Computed values

crystal  space group  system  theory  volume [Å3/atom]
Tl2Cd3Te4  Pm, No. 6  nonmagnetic calculation  r2SCAN+rVV10  33.9
Mg3SbN  Pm-3m  -  r²SCAN  16.4
K2LaTi2OsO9  P-3m1, No. 164  -  r2SCAN+U  12.0
Nb3Mn5Al2  I4/m, No. 87  -  r²SCAN  15.2
BaSrZrO4  Pmmn, No. 59  -  r²SCAN  16.1
Fe3ScO6  Ia-3  -  r2SCAN+U  10.8
Cr3V5O12  I213, No. 199  -  r2SCAN+U  10.3
Ta2Se5  C2/m, No. 12  -  r2SCAN+rVV10  23.0
Ta8Mn7In5  P4/mmm, No. 123  -  r²SCAN  17.0
AuInZrO5  P4212, No. 90  nonmagnetic calculation  r2SCAN+rVV10  11.4
NbSn2Bi  P-1, No. 2  -  r2SCAN+rVV10  25.9
Hf2GeO2  P-1  -  r²SCAN  15.1